DFT results

Compound; System; Functional; Substitution energy [eV]
L10 ZnPd; Pt substituting for Pd, substituted fraction x = 1/16; PBE; 0.0